{"formula": "CuSn3O4", "sg": "P4mm", "case": "at 1.5 GPa", "xc": "r²SCAN+rVV10", "unit-cell edge length a [Å]": 3.790, "cell parameter along the c axis [Å]": 8.699, "ρ [g/cm3]": 6.427, "nearest-neighbor distance averaged over all atoms [Å]": 2.108, "minimum first-shell coordination distance d_min of O [Å]": 1.931, "maximum first-shell bond length around oxygen [Å]": 2.227}